K2BaFeO4 [I-4] was studied in r2SCAN+U, where its oxygen 2p occupation number per atom equals 5.2 and its occupied O 2p band center relative to the valence band maximum equals -1.53 eV.

Within r2SCAN+rVV10 shifted to the HSE06 gap, C12H36Cl2MoP4 [I-42m, tetragonal] is found to have a zero-frequency electronic refractive index of 1.75, an electronic dielectric constant of 3.06, a n at 589 nm of 1.79, a long-wavelength birefringence of 0.024, a double refraction for 589 nm light of 0.032 and an E_onset (direct absorption, α = 1/μm) of 2.57 eV.

Within r2SCAN, AgCu2O4 [P-1] is found to have a C44 of 28.3 GPa, a C55 of 21.3 GPa, a C66 of 55.7 GPa, a C14 of 14.4 GPa, a C15 of 9.5 GPa and a C16 of -27.9 GPa.

Within r2SCAN, Au7 Ca1 Pd5 [Imm2, orthorhombic] is found to have an average partial charge on calcium by Bader partitioning of 1.53 e, an average partial charge on palladium by Bader partitioning of -0.04 e and an average partial charge on gold by Bader partitioning of -0.19 e.

Within r2SCAN+rVV10, ordered Hf0.25Zr0.75S2 [R-3m, rhombohedral] is found to have an unsigned quadrupole coupling constant (QCC) of Zr of 2.13 MHz and a highest zero-field quadrupole resonance frequency of the Zr nuclei of 0.588 MHz.

CuAmOS [P4/nmm] was studied in r2SCAN, where its free-carrier plasma energy without interband screening equals 0.87 eV, its lowest principal unscreened plasma frequency equals 0.66 eV, its lowest plasmon energy ħω_pl equals 16.08 eV, its absorptance averaged over the solar spectrum in the opaque limit equals 77 %, its visible light transmittance of a 10 nm film equals 77 % and its width of the hyperbolic frequency range equals 0.00 eV.

The 151Eu Mössbauer spectrum of CeEuAgTe3 [Cmcm] was studied in r2SCAN+rVV10, where its isomer shift (IS) at the Eu site relative to EuF3 equals -13.1 mm/s, its eQV_zz(Eu) equals -7.75 mm/s, its Vzz(Eu) equals -6.17 ×10²¹ V/m² and its electric field gradient asymmetry η at the europium nucleus equals 0.05.

Within HSE06, Fr2 Se2 Te1 V1 [C2/m, monoclinic] is found to have a calculated bandgap energy of 2.01 eV.

Br1 Cl6 K2 Re1 [P1, triclinic] was studied in r2SCAN+rVV10, where its calculated bandgap energy equals 0.36 eV.

Within r2SCAN, tetragonal cesium perrhenate [I41/amd, tetragonal] is found to have a m* of holes parallel to the (001) plane of 6.5 m₀ and a mh* (∥ c) of 5.3 m₀.

Hf2 Ni1 Ru1 [P4/mmm, tetragonal] was studied in r2SCAN, where its reflectivity (450 nm) equals 42 %, its reflectivity (550 nm) equals 46 %, its reflectivity (633 nm) equals 48 % and its reflectivity (650 nm) equals 48 %.

Within r2SCAN, Ni1 Ti5 Zn4 [P4/mmm, tetragonal] is found to have a reflectivity (450 nm) of 51 %, a reflectivity (550 nm) of 49 %, a reflectivity (633 nm) of 50 % and a reflectivity (650 nm) of 50 %.

Within r2SCAN, Ni1 Si3 V12 [Pmmm, orthorhombic] is found to have an E_f of -0.42 eV/atom.

Within r2SCAN, Ag2 Ca5 Zn1 [I4/mcm, tetragonal] is found to have a CIELAB lightness of 89, an a* (CIELAB colour) of 0.00, a CIELAB b* of 4 and a CIE 1976 a,b chroma of 4.

Within r2SCAN, Ni2 Pd1 Si1 [Cmcm, orthorhombic] is found to have a mean atomic volume of 12.1 A^3/atom.

Ga2Te5 [C2/m] was studied in r2SCAN+rVV10, where its Vzz(Ga) equals -4.33 ×10²¹ V/m², its electric field gradient asymmetry η at the gallium nucleus equals 0.24, its unsigned quadrupole coupling constant (QCC) of Ga equals 17.9 MHz and its highest zero-field quadrupole resonance frequency of the Ga nuclei equals 9.03 MHz.